DFT results

crystal & space group & system & functional & remark & result \\
\hline
Ca-Ir compound Ca2Ir & Fm-3m, No. 225 & (111) slab & DFT (PBE) & - & surface energy 0.6 J/m² \\
ZnGa7Te8 (zinc gallium telluride) & R3m, No. 160 & - & DFT (r2SCAN) & - & formation energy -0.3 eV per atom \\
BaPdH2 (barium palladium hydride) & P4/mmm, No. 123 & (112) slab & DFT (r2SCAN) & - & work function 2.4 eV \\
BiTeCl & P63mc & (10-13) surface & r2SCAN+rVV10 & may be polar & surface energy 0.5 J/m² \\
CdGa2Se2S2 & R-3m, No. 166 & - & HSE06+D3 & - & theoretical least direct gap 1.84 eV; density 4.96 g/cm³; energy above competing phases 45 meV/atom \\
Sr-Ni-Cu-Zn compound SrNi3CuZn & P-6m2, No. 187 & (10-10) slab & DFT (r2SCAN) & - & barrier to splitting gaseous NH3 in r2SCAN 0.00 eV; barrier to splitting adsorbed NH3 in r2SCAN 0.32 eV; transition-state energy for splitting NH3 in r2SCAN -0.32 eV; adsorption energy of whole NH3 in r2SCAN -0.64 eV; energy of NH3's fragments side by side in r2SCAN -1.80 eV \\
YO (yttrium oxide) & Fm-3m, No. 225 & - & DFT (PBE) & - & net magnetic moment 0.0 μB per atom \\
SnSe grown at 300 °C (anion share 1) with Ag at a doping level of 10^15 cm⁻³ & - & - & VASP (PBEsol) & - & log10 of the holes per cm³ 19.51; acceptor level 0.00487 eV; supersaturation -0.478 eV \\
Ni-In compound NiIn2 & Fm-3m, No. 225 & (331) slab, no spin & r2SCAN+rVV10 & - & surface energy 1.3 J/m² \\
Th-Ni-Cu compound ThNiCu & P-6m2, No. 187 & - & DFT (r2SCAN) & - & volume 19 Å³ per atom \\
NdRhCuGe2 (neodymium rhodium copper germanide) & Cmme, No. 67 & (010) slab & RPBE & - & adsorption energy of C by RPBE 3.15 eV \\
Ru2P & Pnma & - & DFT (r2SCAN) & - & net magnetic moment 0.0 μB per atom \\